Computed values

Calculations on interstitial Sb in theta-Al2O3 (most stable configuration on the diffusion path) with hybrid DFT (HSE06) (remark: not checked against measurements) yield a lowest principal value of the elastic dipole (positive if it expands the crystal) (charge -1, Fermi level at the valence band top) of 20.5 eV, a middle principal value of the elastic dipole (positive if it expands the crystal) (charge -1, Fermi level at the valence band top) of 31.1 eV and a highest principal value of the elastic dipole (positive if it expands the crystal) (charge -1, Fermi level at the valence band top) of 66.5 eV.
Calculations on the complex formed by Ca at the Ga position and Si at the Ga position in hexagonal GaN (most favourable atomic arrangement for each defect charge) with hybrid DFT (HSE06) (remark: not checked against measurements) yield a lowest principal value of the elastic dipole (positive if it expands the crystal) (charge 0) of 2.8 eV, a middle principal value of the elastic dipole (positive if it expands the crystal) (charge 0) of 6.4 eV and a highest principal value of the elastic dipole (positive if it expands the crystal) (charge 0) of 10.3 eV.
Calculations on the complex formed by Mg at the Al position and a vacant Al site in rhombohedral LaAlO3 (most favourable atomic arrangement for each defect charge) with DD-r²SCAN (remark: rough, as the host's stress is far from linear; not checked against measurements) yield a lowest principal value of the elastic dipole (positive if it expands the crystal) (charge -2, Fermi level at the valence band top) of 2.9 eV, a middle principal value of the elastic dipole (positive if it expands the crystal) (charge -2, Fermi level at the valence band top) of 21.3 eV and a highest principal value of the elastic dipole (positive if it expands the crystal) (charge -2, Fermi level at the valence band top) of 25.7 eV.
Calculations on the complex formed by B at the Si position and a C-on-Si antisite defect in 3C-SiC (most favourable atomic arrangement for each defect charge) with DFT (r2SCAN) (remark: not checked against measurements) yield a lowest principal value of the elastic dipole (positive if it expands the crystal) (charge +1, Fermi level at the valence band top) of -22.7 eV, a middle principal value of the elastic dipole (positive if it expands the crystal) (charge +1, Fermi level at the valence band top) of -20.9 eV and a highest principal value of the elastic dipole (positive if it expands the crystal) (charge +1, Fermi level at the valence band top) of -9.9 eV.